Computed values

HSE06 on r2SCAN geometries predicts that an O atom (bonded to 2 In and 1 Ga; 3.42 Å from the defect) at an O vacancy (charge +2; the missing O was bonded to 1 In, 1 Ga and 1 Zn; nearest metals In at 2.6 Å, Zn at 2.7 Å, Zn at 2.8 Å, Ga at 2.9 Å and In at 3.1 Å) in non-crystalline InGaZnO4 formed by cooling at 270 kelvin per picosecond (remark: such values missed their lab check; a learned potential made the glass; includes a lasting rearrangement of the glass) has a ¹⁷O quadrupolar coupling constant C_Q of 5.45 MHz.